Calculated properties

compound & case & functional & remark & result \\
\hline
low quartz (silicon(IV) oxide) & pair made of gallium incorporated on the silicon sublattice and carbon incorporated on the oxygen sublattice, q = -1, S = 1, approximate C1 symmetry & HSE06 & such values missed their lab check; not corrected for spin contamination & spin-spin contribution to the zero-field splitting D 23041 MHz; spin-spin ZFS parameter abs(E$_{SS}$) 309 MHz \\
layered hexagonal Ga$_{0.75}$Sc$_{0.25}$N alloyed with Y (12.5% of the cation sublattice), flat layers imposed & fully relaxed, single Ga$_{30}$Sc$_{12}$Y$_6$N$_{48}$ SQS & r2SCAN+rVV10 & - & mean Bader net atomic charge on gallium 1.65 e; mean Bader net atomic charge on yttrium 1.98 e; mean Bader net atomic charge on scandium 1.90 e; mean Bader net atomic charge on nitrogen -1.75 e \\
oxygen vacancy near the a-HfO$_2$/a-In$_3$GaZn$_2$O$_8$ interface & 2.8 Å into the amorphous In3GaZn2O8 from interface 2, total charge 0, reaction: the O vacancy + H2 → 2 H on its cations & RPBE & one path at one site in one model; not checked against measurements & forward barrier height 0.74 eV; energy of the transition state relative to the final state 1.15 eV; energy change of the reaction (products minus reactants) -0.41 eV \\
step NH* + O* → OH* + N* on the (110) facet of W & - & harmonic transition-state theory on optB88-vdW//rev-vdW-DF2 & the same calculation in rev-vdW-DF2 missed its lab check on barriers & 200 °C forward rate constant per site at unit coverages, log10(k/s⁻¹) -3.9; 300 °C forward rate constant per site at unit coverages, log10(k/s⁻¹) -0.9; 400 °C forward rate constant per site at unit coverages, log10(k/s⁻¹) 1.2; log10 of the backward rate constant in site⁻¹ s⁻¹ at 300 °C and unit coverages 8.1 \\
formation of [Ni(C$_2$H$_6$O$_2$)(H$_2$O)$_4$]²⁺ from [Ni(H$_2$O)$_6$]²⁺ and C$_2$H$_6$O$_2$ with release of 2 H$_2$O in aqueous solution & ligand, in any protonation state: ethylene glycol & r2SCAN-D4/SMD//B3LYP-D4 with no outer waters & the same calculation in ωB97M-V/SMD missed its lab check; the method's mean absolute error on like measurements is 8.8 log units & log10 K$_{assoc}$ at T = 25 °C 0.7 \\
clean Ge(001) 2×1 & reaction PH3(g) → PH2* + H* (dissociative adsorption) at the two atoms of one dimer (bare Ge and bare Ge), slab model with a 2.56 nm² lateral cell & transition-state theory on RPBE//r2SCAN+rVV10 & r2SCAN+rVV10 missed its lab check on barriers & log10(rate/s⁻¹) per free site from the gas at 1 Torr, 300 °C -2.1; log10(rate/s⁻¹) per free site from the gas at 1 Torr, 400 °C -1.5; log10(rate/s⁻¹) per free site from the gas at 1 Torr, 500 °C -1.0; base-10 logarithm of the rate constant (s⁻¹) at 300 °C, with the adsorbed state as the initial state 5.4; base-10 logarithm of the rate constant (s⁻¹) at 400 °C, with the adsorbed state as the initial state 6.4; base-10 logarithm of the rate constant (s⁻¹) at 500 °C, with the adsorbed state as the initial state 7.1 \\
gas-phase fragmentation [BH(OH)]⁺ → [BH]⁺ + OH & - & ωB97M-V//ωB97X-D3(BJ) & not checked against measurements & 0 K dissociation energy 8.44 eV \\
Cr(CO)6 adsorbed on bare RuAl(110) & coverage 1.00 per nm², intact & rev-vdW-DF2 & the same calculation in r2SCAN+rVV10 missed its lab check; at best metastable, as a reacted form is lower in r2SCAN+rVV10 & adsorption energy (negative if bound) -3.00 eV \\